{"compound": "Ca₂Ag₅", "space_group": "Ibam", "method": "r2SCAN meta-GGA", "mean Bader basin volume (Ca) [Å³]": 14.6, "mean Bader basin volume (Ag) [Å³]": 24.6}
{"compound": "MgPtAu₂", "space_group": "P4/mmm", "method": "r2SCAN meta-GGA", "remark": "metallic, and in good metals electrons carry most of the heat", "bulk over shear modulus": 2.75, "longitudinal sound speed [km/s]": 3.85, "transverse sound speed [km/s]": 1.91, "mean sound speed [km/s]": 2.14, "Debye temperature [K]": 251, "minimum lattice thermal conductivity [W/(m K)]": 0.66}